First-principles data

According to PBEsol on rescaled r2SCAN geometries, cleavage fracture on a (111) plane decorated with Cr_Co substitutional defects in CoSi2 [Fm-3m] (fluorite-type structure, 2.05 Cr per nm² or 1 per 4 primitive cells of the plane, neutral cell, cut between atomic planes 1.53 Å apart, with Si outermost on both sides) (remark: not checked against measurements) has a change in the work of rigid separation from the pure host value, per chromium atom of -0.34 eV, a peak cohesive stress in unrelaxed cleavage, approximated by the stress at r2SCAN's peak-stress opening of 28.5 GPa and a relative change in maximum cleavage stress with respect to the pristine crystal, estimated at the separation where the r²SCAN traction peaks of -2.1 %.